Calculated properties

Within r2SCAN, the C-H interstitial pair in Ru (P63/mmc, No. 194) (96-site supercell, C–H distance 2.39 Å, 3 shared host neighbors, C coordinated by 6 Ru and H by 6 Ru) is found to have a change in the relaxation volume on pairing of 0.0 Å³, a largest displacement of a host atom of 0.12 Å, a Bader charge of C of -0.83 e, a shortest C-Ru distance of 1.99 Å, a Bader charge of H of -0.20 e and a shortest H-Ru distance of 1.84 Å.
Within r2SCAN, a pair of oxygen atoms substituting for nickel in off-center positions in NiSi (Pnma, No. 62) (MnP type structure, 96-site supercell, 2.50 Å apart, on lattice sites 2.65 Å apart, sharing no host neighbours, each O beside 3 Si) is found to have a change in the relaxation volume on pairing of -1.9 Å³, a largest displacement of a host atom of 0.49 Å, a Bader charge of O (the lower of its 2 distinct values) of -1.72 e, a Bader charge of O (the higher of its 2 distinct values) of -1.71 e, a shortest O-Si distance (the lower of its 2 distinct values) of 1.74 Å and a shortest O-Si distance (the higher of its 2 distinct values) of 1.78 Å.
Within r2SCAN, the C-N interstitial pair in Mo (Im-3m, No. 229) (108-site supercell, C–N distance 3.11 Å, 2 shared host neighbors, C coordinated by 6 Mo and N by 6 Mo) is found to have a change in the relaxation volume on pairing of -0.4 Å³, a largest displacement of a host atom of 0.39 Å, a Bader charge of C of -1.49 e, a shortest C-Mo distance of 1.97 Å, a Bader charge of N of -1.51 e and a shortest N-Mo distance of 1.95 Å.